HSE06 predicts that As substituting for Si at the Si(001)/SiO2 interface (dimer-containing model) (1.69×10¹⁴ atoms/cm²) (remark: an idealized interface; this method failed its lab check) has a ΔE_seg (bulk Si → interface) of -0.09 eV.
r2SCAN predicts that interfacial Al_In in TiN(001)/InP(001) (0.72×10¹⁴ atoms/cm²) (remark: an idealized interface; this method failed its lab check on Si and Ge) has an energy to transfer the dopant from the InP interior to the interface of -0.21 eV.
r2SCAN gives interfacial gallium impurity on silicon lattice sites, ScSi(010) on Si(001) (1.69×10¹⁴ atoms/cm²) (remark: the reference site may not be converged; a lone dopant may differ; an idealized interface; this method failed its lab check) a ΔE_seg (bulk Si → interface) of -1.13 eV, an energy to transfer the dopant from the ScSi interior to the interface of -0.76 eV and a partition energy in ScSi relative to Si of -0.36 eV.
r2SCAN gives Si(110)/SiO2 interface with interstitial K, abrupt model (1.59×10¹⁴ atoms/cm²) (remark: another sort of site lies lower; a nearly equal site gives another shift; a lone dopant may differ; an idealized interface; this method failed its lab check) a ΔE_seg (bulk Si → interface) of -5.67 eV.
r2SCAN gives Sn substituting for Si at the β-Si3N4/Si(111) interface (0.49×10¹⁴ atoms/cm²) (remark: a nearly equal site gives another shift; an idealized interface; this method failed its lab check) a ΔE_seg (bulk Si → interface) of -0.42 eV, a segregation energy from bulk β-Si3N4 of -3.85 eV and a dopant-induced potential step at the Si3N4/Si interface (positive when Si3N4 bands rise relative to Si) of -0.01 eV.
r2SCAN predicts that B in place of Ga at the interface of InAs on GaSb(001) (1.33×10¹⁴ per cm²) has an energy to transfer the dopant from the GaSb interior to the interface of 0.00 eV and a band offset shift (InAs − GaSb) of 0.00 eV.
r2SCAN predicts that C49-TiSi2(010)/Si0.5Ge0.5(001) contact with Y replacing Ti at the interface (1.62×10¹⁴ atoms/cm²) (remark: an idealized interface; this method failed its lab check) has a dopant segregation energy, C49-TiSi2 bulk to interface of -1.57 eV and an n-SBH shift relative to the undoped interface of -0.07 eV.
r2SCAN gives Cl as an interstitial at the interface of SiO2 on Si(001), abrupt model (0.42×10¹⁴ per cm²) (remark: another sort of site lies lower; a nearly equal site gives another shift; an idealized interface; this method failed its lab check) a ΔE_seg (bulk Si → interface) of -1.68 eV.
HSE06 gives magnesium replacing germanium or silicon at the interface between the Ge layer and the Si0.25Ge0.75(001) substrate (1.59×10¹⁴ atoms/cm²) (remark: the alloy is an ordered stand-in) an energy to transfer the dopant from the Si0.25Ge0.75 interior to the interface of -0.18 eV, a ΔE_seg (bulk Ge → interface) of 0.03 eV and an energy to move the impurity from the Si0.25Ge0.75 interior to the germanium interior of -0.21 eV.
r2SCAN predicts that interfacial Sb occupying the Si site in the C54-TiSi2(111)/Si(001) contact (0.56×10¹⁴ atoms/cm²) (remark: the reference site may not be converged; an idealized interface; this method failed its lab check) has a ΔE_seg (bulk Si → interface) of -0.89 eV and a segregation energy from bulk C54-TiSi2 of -1.06 eV.
HSE06 predicts that Cl as an interstitial at the interface of SiO2 on 4H-SiC(0001) (1.74×10¹⁴ per cm²) (remark: a nearly equal site gives another shift; an idealized interface; this method failed its lab check) has a segregation energy from bulk 4H-SiC of -5.58 eV and a ΔV_dopant (electron energy, SiO2 − SiC) of -0.09 eV.
HSE06 predicts that In_Ga substitutional defect at the interface between Pd(001) and GaN(0001) (1.42×10¹⁴ atoms/cm²) (remark: an idealized interface; the same calculation in r2SCAN failed its lab check on Si and Ge) has an energy to transfer the dopant from the GaN interior to the interface of -0.96 eV.
r2SCAN predicts that the Si/Si0.75Ge0.25(001) heterostructure with Tl replacing an interfacial Ge or Si atom (1.66×10¹⁴ atoms/cm²) (remark: the alloy is an ordered stand-in) has an energy to transfer the dopant from the Si0.75Ge0.25 interior to the interface of -0.03 eV, a ΔE_seg (bulk Si → interface) of -0.13 eV and an energy to move the impurity from the Si0.75Ge0.25 interior to the silicon interior of 0.10 eV.
r2SCAN gives interfacial boron impurity on silicon lattice sites, ZrSi2(010) on Si(001) (0.42×10¹⁴ atoms/cm²) (remark: the contact is strongly strained; the reference site may not be converged; an idealized interface; this method failed its lab check) a ΔE_seg (bulk Si → interface) of -0.47 eV and an energy to transfer the dopant from the ZrSi2 interior to the interface of -0.75 eV.
HSE06 gives the Al0.5Ga0.5As/GaAs(001) heterojunction with an interfacial Te_As defect (1.56×10¹⁴ atoms/cm²) an energy to transfer the dopant from the GaAs interior to the interface of 0.01 eV, an energy to transfer the dopant from the Al0.5Ga0.5As interior to the interface of 0.01 eV and an impurity transfer energy from bulk GaAs to bulk Al0.5Ga0.5As of 0.00 eV.
r2SCAN predicts that the In0.5Al0.5P/In0.5Ga0.5P(001) heterojunction with an interfacial N_P defect (1.55×10¹⁴ atoms/cm²) has an energy to transfer the dopant from the In0.5Ga0.5P interior to the interface of -0.63 eV, an energy to transfer the dopant from the In0.5Al0.5P interior to the interface of -0.01 eV, an impurity transfer energy from bulk In0.5Ga0.5P to bulk In0.5Al0.5P of -0.62 eV and a band offset shift (In0.5Al0.5P − In0.5Ga0.5P) of 0.00 eV.